compound; space group; system; theory; remark; result
cobaltkieserite (H2CoSO5); -; nitrogen on the oxygen site (N(O)) (next to 1 H and 1 S), 10% N; MS2; -; "total spin moment ms of the cell 7 Bohr magnetons; largest single-site spin moment (m_max) 2.931 Bohr magnetons"
K4NaAt5; R-3m, rhombohedral; neutral missing astatine atom (v(At)) (site 2 of 3), 30-atom cell; r2SCAN meta-GGA; doubtful: the moment doesn't fit the electron count, so bands are partly filled on this k-mesh; "total spin moment ms of the cell 0.799 Bohr magnetons; largest single-site spin moment (m_max) 0.021 Bohr magnetons"
corundum-type indium sulfide; -; copper on the indium site (Cu(In)), 1 in 12; r2SCAN meta-GGA; -; "total spin moment ms of the cell 2 Bohr magnetons; largest single-site spin moment (m_max) 0.575 Bohr magnetons"
InGa2Al5N8; Pmm2, orthorhombic; neutral missing aluminum atom (v(Al)) (site 3 of 4), 32-atom cell; PBEsol+SOC; doubtful; "total spin moment ms of the cell 0.392 Bohr magnetons; largest single-site spin moment (m_max) 0.044 Bohr magnetons"
aluminum vanadate (AlVO4); Pnc2, orthorhombic; nitrogen on the oxygen site (N(O)) (next to 2 Al and 1 V), 1 in 16; r2SCAN+D3(BJ)-ATM; -; "total spin moment ms of the cell 1 Bohr magnetons; largest single-site spin moment (m_max) 0.675 Bohr magnetons"
ramsdellite TiO2; Pnma; P substituting for O (site 1 of 2), 1 in 16; r2SCAN+D3(BJ)-ATM; -; "total spin moment ms of the cell 1 Bohr magnetons; largest single-site spin moment (m_max) 0.478 Bohr magnetons"
MgZrNb2O8; P2, monoclinic; neutral missing oxygen atom (v(O)) (site 3 of 4), 48-atom cell; HSE06 hybrid DFT; doubtful: two programs disagree under PBEsol; total spin moment ms of the cell 2 Bohr magnetons
GeO2; Pnma; In substituting for Ge, 1 in 8; DFT-LDA; -; "total spin moment ms of the cell 1 Bohr magnetons; largest single-site spin moment (m_max) 0.155 Bohr magnetons"
TiGeO4; P2/c, monoclinic; erbium on the titanium site (Er(Ti)), 1 in 4; SCAN+rVV10; -; "total spin moment ms of the cell 4 Bohr magnetons; largest single-site spin moment (m_max) 3.210 Bohr magnetons"
monazite lanthanum phosphate; -; fluorine on the oxygen site (F(O)) (site 2 of 4), 1 in 16; GGA-PBEsol; -; "total spin moment ms of the cell 1 Bohr magnetons; largest single-site spin moment (m_max) 0.232 Bohr magnetons"
MgO; Fm-3m; Co substituting for Mg, 1 in 27; optPBE-vdW; -; "total spin moment ms of the cell 3 Bohr magnetons; largest single-site spin moment (m_max) 2.531 Bohr magnetons"
LiSc2NbO6; R3, rhombohedral; tungsten on the niobium site (W(Nb)), 1 in 4; BEEF-vdW; -; total spin moment ms of the cell 0.999 Bohr magnetons
CaMnGe2O7; C2, monoclinic; neutral manganese-on-germanium antisite (Mn(Ge)), 33-atom cell; TASK; -; "total spin moment ms of the cell 12 Bohr magnetons; largest single-site spin moment (m_max) 3.191 Bohr magnetons"
RuOsTe4; P2/m, monoclinic; neutral tellurium-on-osmium antisite (Te(Os)), 24-atom cell; r2SCAN+rVV10; doubtful: the moment doesn't fit the electron count, so bands are partly filled on this k-mesh; "total spin moment ms of the cell 0.519 Bohr magnetons; largest single-site spin moment (m_max) 0.076 Bohr magnetons"
Hf4SSe7; Pm, monoclinic; niobium on the hafnium site (Nb(Hf)) (site 3 of 4), 1 in 8; HISS; doubtful; "total spin moment ms of the cell 1 Bohr magnetons; largest single-site spin moment (m_max) 0.731 Bohr magnetons"
VAl2Cl8; C2/c, monoclinic; neutral helium at an interstitial site (He(i)), 44-atom cell; rVV10; -; "total spin moment ms of the cell 12 Bohr magnetons; largest single-site spin moment (m_max) 2.549 Bohr magnetons"
huanzalaite (magnesium tungstate); -; lanthanum on the tungsten site (La(W)), 1 in 8; r2SCAN+rVV10; -; "total spin moment ms of the cell 3 Bohr magnetons; largest single-site spin moment (m_max) 0.728 Bohr magnetons"
UCd2O5; C2/c; N substituting for O (site 2 of 3), 1 in 20; PBEsol+U; -; "total spin moment ms of the cell 1 Bohr magnetons; largest single-site spin moment (m_max) 0.569 Bohr magnetons"
BaMgBiH; P3m1, trigonal; neutral missing bismuth atom (v(Bi)), 32-atom cell; r2SCAN meta-GGA; doubtful; total spin moment ms of the cell 1 Bohr magnetons
Ba2ThAg2Se5; C2/m; La substituting for Ba, 1 in 6; GGA-PBEsol; doubtful; "total spin moment ms of the cell 0.250 Bohr magnetons; largest single-site spin moment (m_max) 0.031 Bohr magnetons"
InAl5P6; C222; neutral Al vacancy (site 3 of 3), 24-atom cell; GGA-PBEsol; doubtful; "total spin moment ms of the cell 0.423 Bohr magnetons; largest single-site spin moment (m_max) 0.040 Bohr magnetons"
ferric arsenate (FeAsO4); P-1, triclinic; manganese on the iron site (Mn(Fe)), 1 in 10; r2SCAN meta-GGA; -; "total spin moment ms of the cell 1 Bohr magnetons; largest single-site spin moment (m_max) 3.955 Bohr magnetons"
Na2MgZrSe4; P2/m, monoclinic; neutral missing magnesium atom (v(Mg)), 32-atom cell; vdW-DF-C09; -; "total spin moment ms of the cell 0.002 Bohr magnetons; largest single-site spin moment (m_max) 0.000 Bohr magnetons"
CaNi2RuO6; R3, rhombohedral; indium on the ruthenium site (In(Ru)), 1 in 4; HSE06 hybrid DFT; -; "total spin moment ms of the cell 19 Bohr magnetons; largest single-site spin moment (m_max) 1.834 Bohr magnetons"